First-principles data

With DFT-r2SCAN, we obtain for GaZn4Ca2Ge3 (P-4m2) an electrons per atom (filled shells, Zn 3d) of 10, a band centre from the Fermi level (filled shells, Zn 3d) of -7.91 eV, an electrons per atom (filled shells, Ga 4s) of 1.5, a band centre from the Fermi level (filled shells, Ga 4s) of -6.24 eV, an electrons per atom (filled shells, Ga 4p) of 2.8 and a band centre from the Fermi level (filled shells, Ga 4p) of -3.40 eV.

Calculations on Sr2Y2Sn2S (I4/mmm) with DFT-r2SCAN yield a theoretical band gap of 0.0 eV.

Calculations on Y2TaRh4Ge3 (P-4m2) with DFT-r2SCAN yield a mean Bader charge (Y) of 1.78 e, a mean Bader charge (Ta) of 1.17 e, a mean Bader charge (Rh) of -1.06 e and a mean Bader charge (Ge) of -0.17 e.

With r2SCAN+rVV10, we obtain for hexagonal Rb3Sb (P63/mmc) a volume of 48 Å³/atom.

Calculations on Sc4Mg3Ga (P4/mmm) with DFT-r2SCAN (remark: metallic, and in good metals electrons carry most of the heat) yield a bulk over shear modulus of 1.78, a longitudinal sound speed of 5.74 km/s, a transverse sound speed of 3.25 km/s, a mean sound speed of 3.62 km/s, a Debye temperature of 384 K and a minimum lattice thermal conductivity of 0.87 W/(m K).

With r2SCAN+rVV10, we obtain for Ce2CaSe4 (I-42d) an electron density of states mass of 26 m_e, an effective density of conduction states at 300 K of 3.4e+21 per cm³, a distance to the next conduction band of its spin of 0.00 eV, a hole density of states mass of 26 m_e, an effective density of valence states at 300 K of 3.4e+21 per cm³ and a distance to the next valence band of its spin of 0.00 eV.

Calculations on Pb5P3O12F (P63/m) with r2SCAN shifted to the HSE06 gap with spin–orbit coupling yield a refractive index at long wavelengths of 1.98, an electronic permittivity of 3.93, a refractive index at 589 nm of 2.03, a birefringence at long wavelengths of 0.005, a birefringence at 589 nm of 0.005 and a Abbe number of 28.

With r2SCAN+rVV10, we obtain for Cs3Ce2ZrS6 (C2/m) an electrons per atom (filled shells, Cs 5p) of 5.9, a band centre from the Fermi level (filled shells, Cs 5p) of -10.42 eV, an electrons per atom (filled shells, Ce 5d) of 1.8, an electrons per atom (filled shells, Ce 4f) of 1.2, a band centre from the Fermi level (filled shells, Ce 4f) of -0.84 eV and an electrons per atom (filled shells, Zr 4d) of 2.6.